First-principles data

Calculations on the reaction benzotriazole → C6H4N3* + H* (by N-H scission, opening one of the surface's Si-O bonds) on OH-terminated amorphous SiO₂ (4.1 OH nm⁻²) (1.45 nm² surface unit cell, gas-phase pressure of 10 Pa) with transition-state theory on HSE06-D3(BJ)//r2SCAN+rVV10 (remark: r2SCAN+rVV10 missed its lab check on sticking probabilities; one patch of a glass that a learned potential made; the slab has a lower form; with estimated vibrations) yield a log10 of the rate constant of the reaction from the adsorbed state in s⁻¹ (250 °C) of -6.0.
With transition-state theory on rev-vdW-DF2//r2SCAN+rVV10, we obtain for the reaction InMe3 → InC2H6* + CH3* (InMe3 = trimethylindium) on OH-terminated amorphous Al₂O₃ (7.2 OH nm⁻²) (1.11 nm² surface unit cell, gas-phase pressure of 10 Pa) (remark: this method missed its lab check on sticking probabilities; includes a surface proton's move; one patch of a glass that a learned potential made; the slab has a lower form) a log10 of the rate constant of the reaction from the adsorbed state in s⁻¹ (250 °C) of 9.1.
Calculations on the reaction [CH3O]* + Ru(dmbd)(CO)3 → [CH3O]Ru(dmbd)(CO)2* + CO (Ru(dmbd)(CO)3 = tricarbonyl(2,3-dimethylbutadiene)ruthenium) at a full inhibitor layer of trimethoxy(propyl)silane (bound by Si(nPr)(OMe)3 → SiC5H13O2* + CH3O*; 1.7 per nm²), less one molecule per cell, on bare TiN(100) (1.78 nm² cell, gas at 10 Pa) with transition-state theory on rev-vdW-DF2//r2SCAN+rVV10 (remark: not checked against measurements; from a constrained structure, not a true saddle; its electronic state is in doubt; the constraint may raise the top; with estimated vibrations) yield a log10 of the rate constant of the reaction from the adsorbed state in s⁻¹ (250 °C) of -10.7.
Calculations on the reaction Ru(tmm)(CO)3 → C7H5O3Ru* + H* (by C-H scission; Ru(tmm)(CO)3 = tricarbonyl(trimethylenemethane)ruthenium) at a full inhibitor layer of 1,2,4-triazole (bound by triazole → C2H3N3*; 3.8 per nm²), less one molecule per cell, on bare Ru(0001) (1.57 nm² cell, gas at 10 Pa) with transition-state theory on optB88-vdW//r2SCAN+rVV10 (remark: not checked against measurements; from a constrained structure, not a true saddle; the inhibitors move aside, over an unknown barrier; the top may be a constrained point on the way into the layer; with estimated vibrations) yield a log10 of the rate constant of the reaction from the adsorbed state in s⁻¹ (250 °C) of 11.0, a log10 of the reverse rate constant in s⁻¹ (250 °C) of 5.5 and a log10 of the reaction probability per collision (250 °C) of 0.0.
With transition-state theory on rev-vdW-DF2//r2SCAN+rVV10, we obtain for the reaction O-H* + Hf(MeCp)2Me2 → O-Hf(MeCp)2Me* + CH4 (Hf(MeCp)2Me2 = dimethylbis(methylcyclopentadienyl)hafnium) at a full inhibitor layer of aniline (bound by aniline + OH* → C6H6N* + H2O; 4.2 per nm²), less one molecule per cell, on OH-terminated amorphous HfO₂ (6.7 OH nm⁻²) (1.19 nm² surface unit cell, gas-phase pressure of 10 Pa) (remark: not checked against measurements; a surface atom is drawn up, over an unknown barrier; an unconfirmed saddle; one patch of a glass that a learned potential made; with estimated vibrations) a log10 of the rate constant of the reaction from the adsorbed state in s⁻¹ (250 °C) of -8.9.
With transition-state theory on optB88-vdW//r2SCAN+rVV10, we obtain for the reaction Mo(CO)6 → Mo(CO)5* + CO at a full inhibitor layer of CF3COOH (bound by CF3COOH + NH2* → C2O2F3* + NH3; 3.4 per nm²), less one molecule per cell, on amorphous Si3N4 with 4.3 NH2 and 4.3 NH per nm² (1.16 nm² cell, gas at 10 Pa) (remark: not checked against measurements; its edge-sharing tetrahedra may be unusually reactive; one patch of a glass that a learned potential made; the slab has a lower form; with estimated vibrations) a log10 of the rate constant of the reaction from the adsorbed state in s⁻¹ (250 °C) of -1.9.